Calculated properties

DD-r²SCAN run on anatase titanium(IV) oxide, F–Y defect pair (F_O–Y_Ti), energetically preferred configuration in each charge state (remark: not checked against measurements) finished: relaxation volume (charge 0) = 15.8 Å³, slope of the formation energy with tensile biaxial strain in the (001) plane (charge 0) = -215 meV/%, slope of the formation energy with tensile strain under uniaxial stress along [100] (charge 0, minimum over orientations) = -127 meV/%, slope of the formation energy with tensile strain under uniaxial stress along [100] (charge 0, maximum over orientations) = -45 meV/%
r²SCAN run on gold (Au) [Fm-3m], bound vacancy–fluorine pair, nearest neighbors of F: 12 Au (remark: rough, from a coarse k-mesh) finished: relaxation volume = -6.0 Å³
r²SCAN run on zinc-blende gallium monoarsenide, N–Si defect pair (N_As–Si_Ga), energetically preferred configuration in each charge state finished: relaxation volume (charge -1, Fermi level at the valence band top) = -24.2 Å³, relaxation volume (charge -1, Fermi level at the conduction band bottom) = -41.9 Å³, slope of the formation energy with tensile biaxial strain in the (001) plane (charge -1, Fermi level at the valence band top, minimum over orientations) = 98 meV/%, slope of the formation energy with tensile biaxial strain in the (001) plane (charge -1, Fermi level at the valence band top, maximum over orientations) = 180 meV/%, slope of the formation energy with tensile strain under uniaxial stress along [110] (charge -1, Fermi level at the valence band top, minimum over orientations) = -27 meV/%, slope of the formation energy with tensile strain under uniaxial stress along [110] (charge -1, Fermi level at the valence band top, maximum over orientations) = 124 meV/%
DD-r²SCAN run on 4H-carborundum, complex formed by a Si-on-C antisite defect and a substitutional vanadium impurity at the Si site, energetically preferred configuration in each charge state (remark: not checked against measurements) finished: relaxation volume (charge 0) = 16.8 Å³, slope of the formation energy with tensile biaxial strain in the (001) plane (charge 0) = -574 meV/%, slope of the formation energy with tensile strain under uniaxial stress along [100] (charge 0, minimum over orientations) = -230 meV/%, slope of the formation energy with tensile strain under uniaxial stress along [100] (charge 0, maximum over orientations) = -227 meV/%
HSE06 run on ordered Hf0.5Zr0.5O2 [Pc], Al–Ta defect pair (Al_Hf–Ta_Hf), ordered alloy, lowest-energy configuration for each charge state (remark: not checked against measurements) finished: relaxation volume (charge +1, Fermi level at the valence band top) = -5.8 Å³, relaxation volume (charge +1, Fermi level at the conduction band bottom) = -4.1 Å³
r²SCAN run on elemental tantalum (Ta) [Im-3m], Zr–vacancy pair (Zr_Ta–v_Ta), in the lowest-energy configuration along its migration path (remark: the same calculation in PBEsol missed its lab check) finished: relaxation volume = -4.4 Å³
r²SCAN run on monoclinic HfO2 [P21/c], Sc on Hf's site next to a vacancy of O, in its lowest form at each charge (remark: not checked against measurements) finished: relaxation volume (charge -1, Fermi level at the valence band top) = -0.3 Å³, relaxation volume (charge -1, Fermi level at the conduction band bottom) = -1.2 Å³, slope of the formation energy with tensile biaxial strain in the (001) plane (charge -1, Fermi level at the valence band top) = -33 meV/%, slope of the formation energy with tensile strain under uniaxial stress along [100] (charge -1, Fermi level at the valence band top) = -43 meV/%
DD-r²SCAN run on wurtzite GaN [P63mc], Si on Ga's site next to a vacancy of Ga, in its lowest form at each charge (remark: not checked against measurements) finished: relaxation volume (charge -2, Fermi level at the valence band top) = -2.2 Å³, relaxation volume (charge -2, Fermi level at the conduction band bottom) = -14.3 Å³, slope of the formation energy with tensile biaxial strain in the (001) plane (charge -2, Fermi level at the valence band top) = 62 meV/%, slope of the formation energy with tensile strain under uniaxial stress along [100] (charge -2, Fermi level at the valence band top, minimum over orientations) = -4 meV/%, slope of the formation energy with tensile strain under uniaxial stress along [100] (charge -2, Fermi level at the valence band top, maximum over orientations) = 35 meV/%
r²SCAN run on bixbyite diindium trioxide, C–W defect pair (C_O–W_In), energetically preferred configuration in each charge state (remark: not checked against measurements) finished: relaxation volume (charge +1, Fermi level at the valence band top) = -1.0 Å³, relaxation volume (charge +1, Fermi level at the conduction band bottom) = 4.4 Å³, slope of the formation energy with tensile biaxial strain in the (001) plane (charge +1, Fermi level at the valence band top) = 10 meV/%, slope of the formation energy with tensile strain under uniaxial stress along [110] (charge +1, Fermi level at the valence band top, minimum over orientations) = -15 meV/%, slope of the formation energy with tensile strain under uniaxial stress along [110] (charge +1, Fermi level at the valence band top, maximum over orientations) = 21 meV/%
DD-r²SCAN run on sinoite (disilicon dinitride oxide), F–P defect pair (F_O–P_Si), energetically preferred configuration in each charge state (remark: not checked against measurements) finished: relaxation volume (charge -2, Fermi level at the valence band top) = 19.2 Å³, relaxation volume (charge -2, Fermi level at the conduction band bottom) = -1.0 Å³, slope of the formation energy with tensile biaxial strain in the (001) plane (charge -2, Fermi level at the valence band top) = -268 meV/%, slope of the formation energy with tensile strain under uniaxial stress along [100] (charge -2, Fermi level at the valence band top) = -102 meV/%
r²SCAN run on body-centered cubic columbium, W at a substitutional site (remark: the same calculation in PBEsol missed its lab check) finished: relaxation volume = -2.6 Å³, slope of the formation energy with tensile biaxial strain in the (110) plane = 13 meV/%, slope of the formation energy with tensile strain under uniaxial stress along [100] = 8 meV/%
DD-r²SCAN run on corundum (aluminum(III) oxide), La–Si defect pair (La_Al–Si_Al), energetically preferred configuration in each charge state (remark: not checked against measurements) finished: relaxation volume (charge -1, Fermi level at the valence band top) = 27.9 Å³, relaxation volume (charge -1, Fermi level at the conduction band bottom) = 19.9 Å³, slope of the formation energy with tensile biaxial strain in the (001) plane (charge -1, Fermi level at the valence band top) = -997 meV/%, slope of the formation energy with tensile strain under uniaxial stress along [100] (charge -1, Fermi level at the valence band top, minimum over orientations) = -381 meV/%, slope of the formation energy with tensile strain under uniaxial stress along [100] (charge -1, Fermi level at the valence band top, maximum over orientations) = -314 meV/%